Simulation summary

At the r²SCAN level, cubic Na3BiO3 (space group No. 217) shows a formation energy of -1.6 eV per atom.